First-principles data

formula  space group  system  theory  remark  ⁶⁹Ga isotropic hyperfine coupling [MHz]  dipolar hyperfine coupling T(⁶⁹Ga) (A∥ = A_iso + 2T) [MHz]
wurtzite GaN  P63mc  Ag on Ga's site, charge +1, spin 3/2, about C3v symmetry, nucleus: Ga with 4 N at 1.94 to 1.95 Å, 3.23 Å from the atom with the most spin, mean of 3 alike  hybrid DFT (HSE06)  the isotropic part lacks core polarization  -22.3  0.64
zinc-blende GaAs  F-43m  Co on Ga's site, charge -1, spin 3/2, about Td symmetry, nucleus: Ga with 4 As at 2.45 to 2.46 Å, 6.92 Å from the atom with the most spin, mean of 12 alike  hybrid DFT (HSE06)  the isotropic part lacks core polarization  0.98  0.07
β-Ga2O3  C2/m  Ti on Ga's site next to interstitial H, charge +1, spin 1/2, on the Ga site with 6 O at a mean 2.00 Å, about C1 symmetry, nucleus: Ga with 4 O at 1.83 to 1.87 Å, 3.42 Å from the atom with the most spin  DD-PBE0 on HSE06 geometries  the isotropic part lacks core polarization  20.5  0.94
zinc-blende GaP  F-43m  O on P's site next to S on P's site, charge +1, spin 1/2, about Cs symmetry, nucleus: Ga with 4 P at 2.35 to 2.36 Å, 3.93 Å from the atom with the most spin, mean of 2 alike  hybrid DFT (HSE06)  this charge is never the stable one; the isotropic part lacks core polarization  82.3  5.55